Computed values

| Crystal | Space group | System | Method | Remark | Substitution energy [eV] |
|---|---|---|---|---|---|
| V4AuC2S | P-6m2 | Ni substituting for V (site 2 of 2), 1 in 16 | GGA-PBEsol | - | 1.72 |
| Cd<sub>5</sub>PbSe<sub>6</sub> | R3 | S at the Se position (S<sub>Se</sub>) (site 2 of 4), 1 in 24 | HSE | doubtful: it includes the strain energy of another functional's geometry | 0.12 |
| Ga<sub>3</sub>PdCa<sub>3</sub>Ge<sub>2</sub> | P31m | Sn at the Ge position (Sn<sub>Ge</sub>), 1 in 6 | MACE-MPA-0 (machine-learned potential) | - | 0.31 |
| Mg2GeO4 | Fd-3m | Ga substituting for Ge, 1 in 8 | r²SCAN | - | 2.16 |
| TaFe4Rh | F-43m | Ru substituting for Fe, 1 in 16 | GGA-PBEsol | - | 0.54 |
| BiY<sub>2</sub>O<sub>2</sub> | I4/mmm | Zr at the Y position (Zr<sub>Y</sub>), 1 in 10 | PET-OMat-S (machine-learned potential) | - | 1.04 |
| Sn<sub>2</sub>GeSi<sub>9</sub> | Pmm2 | Al at the Si position (Al<sub>Si</sub>) (site 4 of 9), 1 in 36 | r²SCAN | - | 0.56 |
| PdIr<sub>2</sub>Y<sub>4</sub> | R-3m | Lu at the Y position (Lu<sub>Y</sub>) (7-fold site), 1 in 16 | GGA-PBEsol | - | -0.15 |